(11-20)-oriented Zn2SeS surface (P3m1, trigonal), film 7.8 angstroms in thickness by DFT-r2SCAN -> specific surface energy 0.40 J/m2
TaWMo (Fmm2), (010) surface, 9.2 Å film by PET-OMat-S (machine-learned potential) -> specific surface energy 2.80 J/m2
(11-20)-oriented Al2CTe surface (R3m, rhombohedral), film 7.2 angstroms in thickness by DFT-PBE -> specific surface energy 0.45 J/m2
(100)-oriented PdPtGe2 surface (Pmn2_1, orthorhombic), film 7.3 angstroms in thickness by DFT-PBEsol -> specific surface energy 1.41 J/m2
ZnSnPAs (Cc), (010) surface, 12.3 Å film by PET-OMAD-S (machine-learned potential) -> specific surface energy 0.69 J/m2
BaSrCuO2Br (R3m), (11-20) surface, 6.1 Å film by MACE-MPA-0 (machine-learned potential) -> specific surface energy 0.52 J/m2
(11-20)-oriented Mg3ZnS4 surface (P-6m2, hexagonal), film 10.6 angstroms in thickness by MACE-MPA-0 (machine-learned potential) -> specific surface energy 0.52 J/m2
rock-salt AgCl (Fm-3m), (110) surface, 15.4 Å film by DFT-PBE (remark: doubtful: it includes the strain energy of another functional's geometry) -> specific surface energy 0.23 J/m2
BaAg2S2 (P-3m1), (11-20) surface, 8.8 Å film by DFT-PBE -> specific surface energy 0.39 J/m2
(001)-oriented FeSi-type PtAl surface, film 12.2 angstroms in thickness by SevenNet-0 (machine-learned potential) -> specific surface energy 0.97 J/m2
(100)-oriented MnPBr surface (Pca2_1, orthorhombic), film 5.8 angstroms in thickness by DFT (LDA) (remark: not the ground state; doubtful: it includes the strain energy of another functional's geometry) -> specific surface energy 0.68 J/m2
hcp Cu (P63/mmc), (10-11) surface, 3.9 Å film by DFT (LDA) (remark: doubtful: it includes the strain energy of another functional's geometry) -> specific surface energy 1.89 J/m2; vs experiment: Cu (Fm-3m): mean surface energy = 1.65 J/m² (solid-vapor)
(11-20)-oriented HgZnS2 surface (R3m, rhombohedral), film 7.9 angstroms in thickness by Stillinger-Weber (force field) -> specific surface energy 0.87 J/m2
(010)-oriented ScVB2 surface (P2_1/m, monoclinic), film 9.2 angstroms in thickness by DFT-PBEsol -> specific surface energy 2.89 J/m2
(0001)-oriented W2Mo5 surface (R-3m, rhombohedral), film 12.7 angstroms in thickness by EAM (force field) -> specific surface energy 2.73 J/m2
(001)-oriented FeB-type titanium monosilicide surface, film 12.5 angstroms in thickness by DFT-PBEsol (remark: doubtful: it includes the strain energy of another functional's geometry) -> specific surface energy 2.71 J/m2